First-principles data

- Li2FeTe2 [P-4m2], no spin: PBE density of states within about 0.4 eV of the Fermi level 1.148 states/eV per atom, energy relative to the ferromagnetic start 912.5 meV per Fe atom